Compound	System	Functional	Remark	Ti 2p3/2 core-electron binding energy (CEBE) from E<sub>F</sub> on a scale anchored to one measured line [eV]
clean (001)-oriented C54 TiSi<sub>2</sub> surface	surface Ti atom (bonded to H and 8 Si, and to C of the adsorbate; level with the adsorbate-free surface's top heavy atom) beside reacted Ta(NMe2)5 (split into C8H24N4Ta (on Si and Ti) and C2H6N (on Ti)), coverage = 0.64/nm2	PBEsol ΔSCF on r2SCAN+rVV10 geometries	its lab check passed, but had no case like this; the thin slab distorts; the surface is metastable, as it has a lower form; its calibration, in a metal, may not carry over; other products may be lower	453.74
pristine TiN(100)	surface Ti atom (bonded to 5 N, and to Cl of the adsorbate; 0.1 Å above the adsorbate-free surface's top heavy atom; one of 2 alike) beside the adsorbed product of the step HfCl3* → HfCl2* + Cl* (earlier: HfCl4 dissociates at its bond to Cl), coverage = 0.86/nm2	PBEsol ΔSCF on r2SCAN+rVV10 geometries	its lab check passed, but had no case like this; its calibration, in a metal, may not carry over; the product may have lower forms	455.23